DFT results

* AlTi (P4/mmm), CTB on (111), under 2% compressive biaxial strain in the plane: LDA on r²SCAN geometries (remark: not checked against measurements) fault energy 83.3 mJ/m²